DFT results

According to DFT-LDA, monoclinic TaBa₃O₆ [C2/m, no. 12] has a mean density of states in a window of roughly ±0.2 eV centred on E_F of 1.104 states/eV per atom.